Calculated properties

## film of marcasite-type CuSe2(101) on trigonal CuScS2(11-20)
r2SCAN+rVV10 results
shortest distance across: 2.37 Å
interface dipole: 0.265 eV

## film of grossite CaAl4O7(110) on cubic Ge(111)
r2SCAN+rVV10 results
work of separation: 1.39 J/m²
shortest distance across: 1.90 Å
interface dipole: -1.62 eV

## film of orthorhombic TiSi(001) on monoclinic Bi2O3(11-1)
r2SCAN+rVV10 results
remark: this method failed a lab check: work of separation
work of separation: 1.58 J/m²

## cubic BaZrO3(100) on a tetragonal Ba2ZnN2(001) substrate
r2SCAN+rVV10 with HSE06 band edges results
valence offset (film less substrate): -1.86 eV
conduction offset (film less substrate): 1.64 eV

## film of hexagonal BeO(10-10) on orthorhombic YAlO3(110)
r2SCAN+rVV10 results
work of separation: 1.90 J/m²
shortest distance across: 1.63 Å
interface dipole: 1.90 eV

## film of hexagonal MgB2(0001) on fcc Pt(111)
r2SCAN+rVV10 results
work of separation: 4.55 J/m²
shortest distance across: 2.09 Å
contact potential: -0.124 eV

## Aem2 Bi2TeO5(100) on P63/mmc MoSe2(0001)
r2SCAN+rVV10 with HSE06 band edges results
valence offset (film less substrate): -0.730 eV
conduction offset (film less substrate): 0.956 eV

## film of cubic LaCd(111) on fcc Pd(111)
r2SCAN+rVV10 results
work of separation: 3.75 J/m²
shortest distance across: 2.64 Å
contact potential: -2.85 eV